Simulation summary

Crystal	Space group	Method	Result
LiMgInBr$_{6}$	P$\bar{3}$1c, No. 163	r2SCAN+rVV10	formation energy relative to the convex hull 25 meV atom⁻¹; atomization energy per atom 3.04 eV/atom; crystallographic density D$_{x}$ 4.33 g/cc
CsLiThF$_{6}$	P312, No. 149	r2SCAN	formation energy relative to the convex hull 140 meV atom⁻¹; atomization energy per atom 5.25 eV/atom; crystallographic density D$_{x}$ 4.31 g/cc; formation energy E$_{f}$ calculated with spin–orbit coupling (SOC) -3.757 eV/atom
C$_{8}$H$_{9}$F$_{8}$N$_{4}$NiP	C2/c, No. 15	r2SCAN+rVV10	formation energy relative to the convex hull 179 meV atom⁻¹; atomization energy per atom 4.70 eV/atom; crystallographic density D$_{x}$ 2.34 g/cc
LiLaHf2N4	Cmcm	r2SCAN	formation energy relative to the convex hull 0.0 meV atom⁻¹; atomization energy per atom 6.41 eV/atom; crystallographic density D$_{x}$ 9.43 g/cc; formation energy E$_{f}$ calculated with spin–orbit coupling (SOC) -1.739 eV/atom